Compound  Space group  System  Method  Result  measured
Li2SnSe3  C2/m, #12  -  DFT-r2SCAN  density 4.79 g cm⁻³; energy relative to competing phases 32 meV atom⁻¹; cohesive energy 3.26 eV atom⁻¹  Li2SnSe3 (monoclinic): density 4.078 g/cm³ (single crystal, calculated from X-ray cell)
La2TiO5  Pnma, #62  temperature: 300  Boltzmann equation in r2SCAN  r2SCAN BTE lattice thermal conductivity at 300 K, averaged over x, y and z 2.77 W/m-K; smallest eigenvalue of the κL tensor at 300 K (r2SCAN-BTE) 2.00 W/m-K; anisotropy factor κ_lat(max)/κ_lat(min) at T = 300 K from the BTE with the r2SCAN meta-GGA 2.15; mean fractional phonon linewidth ⟨Γ/ω⟩ at T = 300 K from r²SCAN 4.5 %; off-diagonal fraction κOD/κL at 300 K (BTE, r2SCAN) 20.34 %  -